S7SeSn3Ti [R3m, #160], under uniaxial strain of -2% in the [0001] direction by HSE06 hybrid DFT (remark: doubtful) -> orientationally averaged effective hole mass (harmonic average) 0.886 m0
BeCdHgS3 [Imm2, #44] by rSCAN -> orientationally averaged effective hole mass (harmonic average) 0.360 m0
CsPbInBr5Cl [P1], at 1.5 GPa by r2SCAN meta-GGA -> orientationally averaged effective hole mass (harmonic average) 1.548 m0
Zn2CdSe3 [Cmc21], on the lattice of Zn2CdS3 by DFT (PBEsol) -> orientationally averaged effective hole mass (harmonic average) 0.275 m0
GeS2 [P21/c, #14] by DFT (PBEsol) (remark: doubtful) -> orientationally averaged effective hole mass (harmonic average) 0.645 m0
cubic NaNbO3, pressurized to 2 GPa by v2-sregTM (remark: doubtful) -> orientationally averaged effective hole mass (harmonic average) 1.584 m0
CaPb2Te3 [Immm] by r2SCAN meta-GGA -> orientationally averaged effective hole mass (harmonic average) 0.183 m0, G_Hill 24.72 GPa, Young's modulus (Voigt–Reuss–Hill average) 61.90 GPa, ν_VRH 0.252, speed of sound (longitudinal, polycrystalline) 3.322 km s⁻¹
BiCl6MgRb [P312, #149] by DFT-LDA -> orientationally averaged effective hole mass (harmonic average) 3.471 m0
Sc2Se3 [Fddd, #70], under uniaxial strain of +3% in the [001] direction by BEEF-vdW -> orientationally averaged effective hole mass (harmonic average) 0.359 m0, strain-induced change in total energy 5.272 meV atom⁻¹, σ (uniaxial, tension positive) 2.286 GPa
CO2 [Pbcn], at 1.5 GPa by r2SCAN+D3(BJ) (remark: doubtful) -> orientationally averaged effective hole mass (harmonic average) 2.523 m0
CaN6 [Fddd, #70], -3.6% equibiaxial strain in (100) by DFT-LDA (remark: doubtful) -> orientationally averaged effective hole mass (harmonic average) 3.972 m0
BaCuFSe [P4/nmm, #129] by WC -> orientationally averaged effective hole mass (harmonic average) 0.677 m0